## AlPO4 in I-4
r²SCAN results
highest Γ-point phonon frequency without LO–TO splitting: 1119 1/cm
position of the strongest Raman peak between 120 and 400 cm⁻¹: 310 1/cm
dS/dΩ of the strongest Raman line within 120–400 cm⁻¹: 38.1 10⁻⁹ per cm and steradian
integrated intensity of the strongest Raman peak between 120 and 400 cm⁻¹ relative to the whole spectrum: 59 %
Raman efficiency summed over all non-longitudinal modes between 120 and 400 cm⁻¹: 47.8 10⁻⁹ per cm and steradian

## K2Pd2Sn in #164
r2SCAN+rVV10 results
density ρ: 3.77 g/cc
E_hull (compound itself excluded from the hull): 32 meV per atom
E_coh: 3.15 eV per atom
N(EF): 0.53 per eV per atom

## Si3As4 in P-43m
G0W0 with spin-orbit coupling results
calculated energy gap: 1.1 eV

## (110)-oriented Cu8GeS6 surface in #33
r²SCAN results
remark: perhaps lowered by a distortion
surface energy per unit area: 0.3 J m-2

## Pr3TiSb5 in P63/mcm
r²SCAN results
incompressibility: 65 GPa

## BaPd3Au2 in #191
r²SCAN results
root mean square Fermi velocity: 4.89 10⁵ m/s
plasma energy along the a direction: 2.88 eV
unscreened plasma frequency along b: 2.88 eV
plasma frequency ωp along c: 4.94 eV

## Mg3In in #194
r²SCAN results
E_form: -0.1 eV per atom

## CaBi2Se4 in #166
HSE06+D3 results
E_form: -0.9 eV per atom

## SrLaMgTaO6 in P21
r2SCAN with the gap of HSE06, with independent particles results
maximum principal long-wavelength index of refraction: 2.00
Wemple–DiDomenico oscillator energy: 10.0 eV

## Cu4BiP10 in #160
r²SCAN results
incompressibility: 87 GPa

## (101)-oriented Nb8Os surface in #139
r²SCAN results
surface energy per unit area: 2.6 J m-2

## Tc2MnSi in #225
r²SCAN results
incompressibility: 263 GPa

## Sc2GeO5 in C2/c
HSE results
E_form: -3.0 eV per atom

## MgVB4 in #191
GGA-PBEsol results
magnetic moment: 0.0 μB/atom

## Nd2Mo3O12 in C2/c
HSE results
E_form: -2.5 eV per atom

## scheelite-type HfSiO4 in #88
r²SCAN results
incompressibility: 257 GPa